r2SCAN+SOC predicts that AuIn₂Pd(110) (space group P4/mmm) (4.7 Å film) (remark: doubtful: the k-mesh, or the interpolation on it, may be too coarse) has a density of states within about 0.2 eV of the Fermi energy of 0.279 states/eV per atom.
PBEsol gives a (100) film of LaRhPdP2 (about 8 Å thick (on the ordered crystal's own axes), with Y for the outermost La) a density of states within about 0.2 eV of the Fermi energy of 0.616 states/eV per atom.